P_Si substitution at a Si dangling-bond site with two N and one O neighbours, near the Si2N2O/Si(001) interface, 3.5 Å into the amorphous Si2N2O from interface 1 / HISS (remark: one site in one model; shallow levels aren't counted) / equilibrium charge state for any Fermi level position in the Si gap: 0.00 e
I/Ru(0001) with 11.9 I atoms nm⁻² adsorbed on the originally clean surface, reaction I(g) → I(surface), 0.76 nm² cell / rev-vdW-DF2//r2SCAN+rVV10 (remark: r2SCAN+rVV10 missed its lab check; a rebuilt layer, which a real surface needn't reach) / mean reaction energy between zero coverage and this coverage: -2.22 eV